Simulation summary

LaHSe [Pnma, orthorhombic]; GGA-PBE; volume 19.8 Å³ per atom
Ni$_2$Cs$_3$Cl$_7$ [Cmmm, orthorhombic]; r2SCAN+U; calculated bandgap 2.94 eV
P2NHBr6 [P1]; r2SCAN+D3; volume 28.1 Å³ per atom
RbIrCl6 [R-3]; r2SCAN+rVV10; mass density 4.08 g/cm3; E$_{coh}$ 3.10 eV/atom